F adsorbed on clean Au(100), coverage 3.0 nm⁻², reaction 1/2 F2(g) → F(surface), surface area of 1.34 nm² per cell | RPBE//r²SCAN+rVV10 (remark: r2SCAN+rVV10 missed its lab check) | mean ΔE_rxn from zero up to this coverage -1.68 eV | mean reaction energy between 0.7 nm⁻² and this coverage -1.70 eV
GaN(10-10), with one OH on each top Ga and one H on each top N, after replacing 2.0 OH per nm² by Br, reaction OH(surface) + 1/2 Br2(g) → Br(surface) + 1/2 O2(g) + 1/2 H2(g), 0.99 nm² cell | HSE06//r²SCAN+rVV10 (remark: not checked against measurements) | mean ΔE_rxn from zero up to this coverage 1.46 eV
N adsorbed on clean Rh(100), coverage 0.9 nm⁻², reaction N(g) → N(surface), surface area of 1.15 nm² per cell | RPBE//r²SCAN+rVV10 (remark: r2SCAN+rVV10 missed its lab check) | mean ΔE_rxn from zero up to this coverage -5.19 eV
SrO-terminated, hydroxylated and reconstructed tetragonal SrTiO3(001) surface with two-Sr-bridging OH and lattice OH, after exchanging 5.0 OH per nm² for Br, reaction OH(surface) + 1/2 Br2(g) → Br(surface) + 1/2 O2(g) + 1/2 H2(g), surface area of 1.21 nm² per cell | rev-vdW-DF2//r²SCAN+rVV10 (remark: not checked against measurements; a rebuilt layer, which a real surface needn't reach) | mean ΔE_rxn from zero up to this coverage 1.20 eV
Ge(110):H, one H on each top Ge atom, after substituting Cl for 8.8 H per nm², reaction H(surface) + HCl(g) → Cl(surface) + H2(g), surface area of 1.36 nm² per cell | RPBE//r²SCAN+rVV10 (remark: r2SCAN+rVV10 missed its lab check on metals) | mean ΔE_rxn from zero up to this coverage -0.17 eV | mean reaction energy between 6.6 nm⁻² and this coverage 0.22 eV
α-quartz SiO2(10-10) with 7.6 vicinal silanols per nm², after adsorbing 4.6 HF per nm², reaction HF(g) → HF(surface, split or whole), surface area of 1.31 nm² per cell | RPBE//r²SCAN+rVV10 (remark: not checked against measurements) | mean ΔE_rxn from zero up to this coverage -0.55 eV | mean reaction energy between 3.1 nm⁻² and this coverage -0.67 eV
silicon (111) surface, fully hydrogen-terminated with one H per top Si atom, after adsorbing 3.5 HCl per nm², reaction HCl(g) → HCl(surface, split or whole), surface area of 1.15 nm² per cell | r²SCAN+rVV10 (remark: this method missed its lab check on metals; a rebuilt layer, which a real surface needn't reach) | mean reaction energy between 2.6 nm⁻² and this coverage -0.79 eV
initially bare (100) surface of ZrN after N→O exchange of 9.5 per nm², reaction N(surface) + H2O(g) + 1/2 H2(g) → O(surface) + NH3(g), surface area of 0.84 nm² per cell | r²SCAN+rVV10 (remark: not checked against measurements) | mean ΔE_rxn from zero up to this coverage -0.10 eV | mean reaction energy between 7.2 nm⁻² and this coverage 0.01 eV
initially bare 4H-SiC(11-20) after adsorption of 18.6 H per nm², reaction 1/2 H2(g) → H(surface), surface area of 1.07 nm² per cell | r²SCAN+rVV10 (remark: this method missed its lab check on metals; a rebuilt layer, which a real surface needn't reach) | mean ΔE_rxn from zero up to this coverage -1.01 eV | mean reaction energy between 14.9 nm⁻² and this coverage 0.14 eV
F adsorbed on clean Nb(110), coverage 9.8 nm⁻², reaction 1/2 F2(g) → F(surface), surface area of 0.92 nm² per cell | r²SCAN+rVV10 (remark: this method missed its lab check) | mean ΔE_rxn from zero up to this coverage -5.14 eV | mean reaction energy between 6.5 nm⁻² and this coverage -5.07 eV
bare InP(110) following oxygen adsorption, 2.0 × 10¹⁴ cm⁻² O added, reaction H2O(g) → O(surface) + H2(g), surface area of 1.47 nm² per cell | HSE06//r²SCAN+rVV10 (remark: r2SCAN+rVV10 missed its lab check on metals; a rebuilt layer, which a real surface needn't reach) | mean ΔE_rxn from zero up to this coverage -0.04 eV
(2×1) O/W(110) surface (1/2 ML O in 3-fold hollows) with an additional 21.2 adsorbed F per nm², reaction F(g) → F(surface), surface area of 1.13 nm² per cell | rev-vdW-DF2//r²SCAN+rVV10 (remark: r2SCAN+rVV10 missed its lab check; a rebuilt layer, which a real surface needn't reach) | mean ΔE_rxn from zero up to this coverage -4.43 eV
initially pristine α-Al2O3(1-102) after substitution of 2 Cl for each of 0.8 O atoms per nm², reaction O(surface) + Cl2(g) → 2 Cl(surface) + 1/2 O2(g), surface area of 1.22 nm² per cell | RPBE//r²SCAN+rVV10 (remark: not checked against measurements) | mean ΔE_rxn from zero up to this coverage -0.19 eV
initially bare GaAs(110), after adsorbing 4.4 Br per nm², reaction 1/2 Br2(g) → Br(surface), 1.35 nm² cell | rev-vdW-DF2//r²SCAN+rVV10 (remark: r2SCAN+rVV10 missed its lab check on metals; a rebuilt layer, which a real surface needn't reach) | mean ΔE_rxn from zero up to this coverage -1.51 eV | mean reaction energy between 3.0 nm⁻² and this coverage -1.37 eV
fluorinated monoclinic ZrO2(001) surface bearing 7.5 bridging F/nm², after 1.9 O/nm² were each substituted by 2 F, reaction O(surface) + 2 HF(g) → 2 F(surface) + H2O(g), surface area of 1.07 nm² per cell | r²SCAN+rVV10 (remark: not checked against measurements; a rebuilt layer, which a real surface needn't reach) | mean ΔE_rxn from zero up to this coverage -1.82 eV | mean reaction energy between 0.9 nm⁻² and this coverage -1.77 eV